Calculated properties

With GGA-PBEsol, we obtain for CeRuPO(100) surface [P4/nmm] (slab thickness = 6.0 Å) a net magnetic moment of 0.11 μB/atom.